Simulation summary

| formula | space group | case | theory | result |
|---|---|---|---|---|
| HfTa2NbN4 | P3m1 | (11-20) surface plane, t_film = 4.5 Å | mBEEF | work function 4.03 eV |
| K2PbSeTe | P2_1/m | (010) surface plane, t_film = 11.3 Å | TASK | electron affinity 1.98 eV |
| SrMnTeO6 | P312 | - | GGA-PBEsol | mean electron effective mass 0.90 m_e |
| La2NiCuGe4 | C2 | Si at the Ge position (site 2 of 4), substitution level 1/16 | HSE | density of states within about 0.4 eV of the Fermi level 0.261 states/eV per atom |